{"compound": "OH/H-terminated Ge(100)-(2×1) (one of each per dimer, all OH on the same side of the dimer row)", "system": "Hf atom (bonded to 4 Cl, and to 2 O of the surface) of intact adsorbed HfCl4, adsorbed at a surface density of 0.78 × 10¹⁴ per cm²", "method": "r2SCAN ΔSCF on r2SCAN+rVV10 geometries", "remark": "not checked against measurements; at best metastable, as a reacted form is lower; less sure, as electrons probably drifted into a level that the hole pulls down; less sure for a transition metal in a compound", "hafnium 4f7/2 core-electron binding energy shift (ΔCEBE) from Hf bonded to 4 Cl in gaseous HfCl4 [eV]": -2.68, "final-state relaxation contribution to the Hf 4f7/2 chemical shift from hafnium bonded to 4 chlorine atoms in the free HfCl4 molecule [eV]": -1.51}
{"compound": "amorphous HfO2 surface at a coverage of 6.7 OH per nm²", "system": "Hf atom (in C7H11HfN; bonded to N and 5 C, and to 3 O of the surface) of the adsorbed product of the step O-H* + O-Hf(C5H5)(NMe2)2* → (O)2Hf(C5H5)(NMe2)* + HNMe2 (earlier: HfCp(NMe2)3 binds at O-H and loses NMe2 as HNMe2), adsorbed at a surface density of 0.84 × 10¹⁴ per cm²", "method": "PBEsol ΔSCF on r2SCAN+rVV10 geometries", "remark": "not checked against measurements; one small patch, and a learned potential made the glass; the product may have lower forms; less sure for a transition metal in a compound", "Hf 4f7/2 CLS (reference: Hf coordinated to 3 N and 5 C in a free CpHf(NMe2)3 molecule) [eV]": 0.09}
{"compound": "hydroxylated m-ZrO2(001) at a bridging OH coverage of 7.5 nm⁻²", "system": "Hf atom (in C7H12HfNO; bonded to O, N and 5 C, and to 3 O of the surface) of the adsorbed product of the step O-Hf(C5H5)(NMe2)2* + H2O → O-Hf(C5H5)(NMe2)(OH)* + HNMe2 (earlier: HfCp(NMe2)3 binds at O-H and loses NMe2 as HNMe2), adsorbed at a surface density of 0.93 × 10¹⁴ per cm²", "method": "HSE06 ΔSCF on r2SCAN+rVV10 geometries", "remark": "not checked against measurements; the product may have lower forms; less sure for a transition metal in a compound", "Hf 4f7/2 CLS (reference: Hf coordinated to 3 N and 5 C in a free CpHf(NMe2)3 molecule) [eV]": 1.05}
{"compound": "amorphous SiO2 surface with F at an areal density of 4.1 atoms/nm²", "system": "Hf atom (bonded to 4 F, and to 2 O of the surface) of intact adsorbed HfF4, adsorbed at a surface density of 0.69 × 10¹⁴ per cm²", "method": "HSE06 ΔSCF on r2SCAN+rVV10 geometries", "remark": "not checked against measurements; one small patch, and a learned potential made the glass; the surface is metastable, as it has a lower form; less sure for a transition metal in a compound", "hafnium 4f7/2 core-electron binding energy shift (ΔCEBE) from Hf bonded to 4 F in gaseous HfF4 [eV]": -1.29}
{"compound": "Si(100)-(2×1), with one OH and one H on each dimer, and every OH on the same side of the row", "system": "Hf atom (bonded to 4 N, and to O of the surface) of intact adsorbed Hf(NEtMe)4, coverage 0.42 per nm²", "method": "PBEsol ΔSCF on r2SCAN+rVV10 geometries", "remark": "not checked against measurements; the surface is metastable, as it has a lower form; at best metastable, as a reacted form is lower; less sure for a transition metal in a compound", "Hf 4f7/2 core-level shift (CLS) referenced to Hf coordinated by 4 N in the free Hf(NEtMe)4 molecule [eV]": -0.22}
{"compound": "clean (110) surface of tantalum", "system": "Hf atom (bonded to 4 Cl, and to 2 Ta of the surface) of intact adsorbed HfCl4, adsorbed at a surface density of 0.81 × 10¹⁴ per cm²", "method": "RPBE ΔSCF on r2SCAN+rVV10 geometries", "remark": "not checked against measurements; partly dissociated, with a bond stretched by over 18%; less sure for a transition metal in a compound", "work-function-corrected Hf 4f7/2 binding energy shift vs. Hf with 4 bonded Cl neighbours in HfCl4 vapour (Φ of the adsorbate-free surface added) [eV]": -4.20}